Within HSE06 on r²SCAN geometries, an In atom (neighbours O at 2.08, 2.09, 2.10, 2.11 and 2.23 Å; nearest metal Zn at 3.12 Å; 4.37 Å from the defect) at an O vacancy holding one H (charge 0; as H on metal; the missing O was bonded to 3 In and 1 Ga; nearest metals Ga at 1.9 Å, In at 2.6 Å, In at 2.6 Å, In at 3.2 Å and Ga at 3.2 Å) in amorphous InGaZnO4 with a low mass density of 5.53 g cm⁻³ (remark: not checked against measurements; a learned potential made the glass; this method's Ga and In couplings were 30 to 70% too small in two measured radicals; the isotropic part lacks core polarization; this form is never the stable one in HSE06) is found to have an isotropic ¹¹⁵In hyperfine coupling of 25.4 MHz, a principal ¹¹⁵In hyperfine value (smallest in size) of 23.7 MHz, a principal ¹¹⁵In hyperfine value (middle in size) of 23.8 MHz and a principal ¹¹⁵In hyperfine value (largest in size) of 28.8 MHz.